Simulation summary

hexagonal Mg2IrSi (0001) surface [P63/mmc, hexagonal] by r2SCAN meta-GGA → work function 2.60 eV